Computed values

BaScZn2 in P4/mmm, (110) surface, 7.5 Å film
functional: PET-OMAD-S (machine-learned potential)
surface energy: 0.55 J/m²